DFT results

| formula | symmetry | functional | remark | result | measured |
|---|---|---|---|---|---|
| SrMgS₂O₈ | R-3, #148 | HSE | - | computed minimum vertical band gap 8.322 eV | - |
| Ni₃In₄Sn | P4mm, #99 | WC | doubtful | N(E) within ~0.2 eV of E_F 0.483 states/eV per atom | - |
| Ta₄AuC₂As | P-6m2, #187 | r2SCAN+rVV10 | doubtful: the average over energy may be far from the value at the Fermi level itself, and can even change the other way | N(E) within ~0.2 eV of E_F 0.321 states/eV per atom | - |
| TiV4 | Fmmm | GGA-PBEsol | - | volume per atom 14 Å³/atom | - |
| rock-salt nickel oxide | - | rev-vdW-DF2 | - | bulk modulus 169 GPa | bulk modulus = 191 GPa |
| Y₂As | P4/nmm, #129 | rMS-RPBEl | - | formation energy per atom -1.0 eV/atom | - |
| ordered Mg₀.₂₅Zn₀.₇₅Se₀.₂₅Te₀.₇₅ | P3m1, #156 | GGA-PBEsol | - | Debye temperature from elastic constants 213.0 K | - |
| SrPd₂Si₂ | P4/nmm, #129 | GGA-PBEsol | - | formation energy per atom -0.8 eV/atom | - |